Computed values

| compound | symmetry | system | method | result |
|---|---|---|---|---|
| Au2Zn3 | P-3m1 | 197Au nuclear gamma resonance (NGR) spectrum | r2SCAN | gold quadrupole splitting Δ -0.78 mm/s; gold electric field gradient (Vzz) -7.33 ×10²¹ V/m²; quadrupole asymmetry parameter for gold 0.00 |
| Bi2Ge2Se5 | P-3m1 | holes in the valence band | HSE06 + spin-orbit coupling | S (900 K, doping 1e+18 cm⁻³) 116 μV K⁻¹ |